First-principles data

With DD-PBE0 on HSE06 geometries, we obtain for Ru at an interstitial site (Ru<sub>i</sub>) in monoclinic HfO<sub>2</sub> in P2<sub>1</sub>/c (charge +2, spin 1, about Ci symmetry, nucleus: Hf with 7 O at 2.03 to 2.23 Å, 3.8 Å from the atom with the most spin, mean of 2 alike) (remark: hardly checked against measurements for such a metal; the ground state is unsure; the isotropic part lacks core polarization) an isotropic component of the ¹⁷⁷Hf hyperfine tensor of 3.91 MHz and a ¹⁷⁷Hf anisotropic hyperfine parameter b (A∥ = a + 2b) of 0.43 MHz.